Ir2Mn5PtTe2 in P4/nmm, transition: Néel
functional: PBE force theorem, Monte Carlo
Néel temperature from the magnetic force theorem: 592 K